Computed values

| formula | space group | case | functional | result |
|---|---|---|---|---|
| BaCuMg | P4/nmm | using the BaMgAu cell parameters | HSE06 hybrid DFT | D(E) averaged from about 0.2 eV below to about 0.2 eV above E_F 0.753 states/eV per atom |
| W2Cr3Fe | Amm2 | on the lattice of W2Cr3Mo | DFT (PBEsol) | D(E) averaged from about 0.2 eV below to about 0.2 eV above E_F 1.003 states/eV per atom; spin polarisation near the Fermi level 34.61 %; largest local magnetic moment (spin contribution) 1.882 μ_B |
| Ti7Ir | Pm-3 | - | r2SCAN meta-GGA | D(E) averaged from about 0.2 eV below to about 0.2 eV above E_F 1.850 states/eV per atom |
| CGe5Si2 | Cmm2 | - | MS-B86bl | D(E) averaged from about 0.2 eV below to about 0.2 eV above E_F 0.057 states/eV per atom |
| HfNb5 | C2/m | - | HSE06 hybrid DFT | D(E) averaged from about 0.2 eV below to about 0.2 eV above E_F 1.123 states/eV per atom |
| CdS2Sn | R-3m | using the SnHgS2 cell parameters | rSCAN | D(E) averaged from about 0.2 eV below to about 0.2 eV above E_F 0.208 states/eV per atom; mean Fermi velocity ⟨v_F⟩ 4.935 10⁵ m/s |
| AgAuZr2 | Pmmm | using the Zr2AuZn cell parameters | OFR2 | D(E) averaged from about 0.2 eV below to about 0.2 eV above E_F 0.950 states/eV per atom; mean Fermi velocity ⟨v_F⟩ 4.653 10⁵ m/s |
| GaMnRh2 | Fm-3m | uniaxially strained by +1.5% along [001], zero transverse strain | HSEsol | D(E) averaged from about 0.2 eV below to about 0.2 eV above E_F 0.278 states/eV per atom; spin polarisation near the Fermi level 10.25 %; largest local magnetic moment (spin contribution) 4.182 μ_B; energy difference ΔE with respect to the unstrained lattice 2.741 meV per atom; stress along the uniaxial loading direction (positive for tension) 4.377 GPa |
| AuPdSc2 | P4/mmm | - | vdW-DF-cx | D(E) averaged from about 0.2 eV below to about 0.2 eV above E_F 0.804 states/eV per atom; mean Fermi velocity ⟨v_F⟩ 4.873 10⁵ m/s |
| CoGe3La | I4mm | - | optB88-vdW | D(E) averaged from about 0.2 eV below to about 0.2 eV above E_F 0.388 states/eV per atom |
| AgAs2BaCu | I-4m2 | - | OFR2 | D(E) averaged from about 0.2 eV below to about 0.2 eV above E_F 0.382 states/eV per atom |
| Au2Sc3Zn3 | P-62m | - | TM | D(E) averaged from about 0.2 eV below to about 0.2 eV above E_F 0.765 states/eV per atom |
| tetragonal CuO2Sr | - | - | r2SCAN meta-GGA | D(E) averaged from about 0.2 eV below to about 0.2 eV above E_F 0.174 states/eV per atom; mean Fermi velocity ⟨v_F⟩ 6.893 10⁵ m/s; orientationally averaged unscreened plasma frequency 4.124 eV; bare in-plane plasma frequency ω_p,ab 5.043 eV; ρ_0λ averaged over transport directions 20.55 10⁻¹⁶ Ω m²; product of resistivity and electron mean free path in the ab plane 13.74 10⁻¹⁶ Ω m² |
| MnP-type PW | Pnma | -2% uniaxial strain parallel to [100] | HSEsol | D(E) averaged from about 0.2 eV below to about 0.2 eV above E_F 0.303 states/eV per atom |
| Ag3Al2La | Cmmm | - | HISS+SOC | D(E) averaged from about 0.2 eV below to about 0.2 eV above E_F 0.370 states/eV per atom |
| InGa2BSb4 | R3m | - | MGGAC | D(E) averaged from about 0.2 eV below to about 0.2 eV above E_F 0.036 states/eV per atom |